Calculated properties

Formula & Space group & System & Theory & Remark & Result \\
\hline
trigonal BTe & P$\bar{3}$, trigonal & - & r2SCAN+rVV10 & - & V/N 21.3 A^3/atom \\
sinhalite (AlMgBO$_4$) & - & - & derived from r2SCAN and from diffusion Monte Carlo on cohesion (with LDA's fixed nodes) & - & cohesive energy density (CED) from diffusion quantum Monte Carlo 0.724 eV/Å³ \\
rhombohedral Ag$_3$V$_4$Ba$_3$ & R3m, rhombohedral & - & DFT (r2SCAN) & - & V/N 28.5 A^3/atom \\
rhombohedral Ni$_4$Gd$_7$Sb$_7$ & R3, rhombohedral & - & DFT (r2SCAN) & the magnetic order is undecided & total magnetic moment per atom 0.00 μB/atom \\
triclinic VCr$_2$O$_5$ & P$\bar{1}$, triclinic & - & r2SCAN+U & - & mass density 5.00 g cm⁻³; ΔE vs. competing phases 27 meV atom⁻¹ \\
Zn3Sb2P4 & R-3m & - & r2SCAN+rVV10 & - & V/N 23.2 A^3/atom \\
tetragonal GeRuSiO$_6$ & P$\bar{4}$2$_1$m, tetragonal & - & DFT (r2SCAN) & - & calculated energy gap 0.00 eV \\
V2SiO6 & P1 & - & r2SCAN+U & - & ΔH$_f$ -2.61 eV per atom \\
cubic Li$_6$SbH$_2$I & Fm$\bar{3}$m, cubic & - & hybrid DFT (HSE06) & - & calculated energy gap 2.33 eV \\
tetragonal BiGaZr$_5$ & I4/mmm, tetragonal & - & DFT (r2SCAN) & - & mass density 7.93 g cm⁻³; ΔE vs. competing phases 81 meV atom⁻¹; atomisation energy per atom 5.17 eV per atom; electronic DOS g(E$_F$) 0.75 per eV per atom \\
CrWN2 & Amm2 & - & DFT (r2SCAN) & - & modulus of elasticity in shear 125.7 GPa; Young modulus 327 GPa \\
orthorhombic GaPt$_2$Co$_5$ & Amm2, orthorhombic & - & DFT (r2SCAN) & - & ΔH$_f$ -0.09 eV per atom \\
tetragonal Al$_2$CuLiTe$_4$ & I$\bar{4}$, tetragonal & light: 450, lifetime: 1, gap: HSE06, bands: semilocal & a photovoltaic cell's simulation (drift-diffusion, with HSE06's gap and AMSET on r2SCAN's bands) & - & monochromatic cell efficiency η at 450 nm 61.0 %; Voc (450 nm laser) 1.96 V; short-circuit current per unit incident power under 450 nm laser illumination 359 mA/W; FF (laser, λ = 450 nm) 87 % \\
monoclinic V$_3$Al$_5$Be$_4$O$_{16}$ & P2$_1$/m, monoclinic & - & r2SCAN+U & - & highest magnetic moment on any atom 1.55 μ_B; magnetic polarization J 0.00 T; energy change from FM to the most stable non-FM ordering -2 meV per magnetic atom \\
trigonal VAlO$_4$ & P3$_1$21, trigonal & - & hybrid DFT (HSE06) & - & calculated energy gap 5.28 eV \\
orthorhombic Co$_3$LaSr$_2$O$_8$ & Pbcm, orthorhombic & - & r2SCAN+U & - & modulus of elasticity in shear 61 GPa; Young modulus 160 GPa \\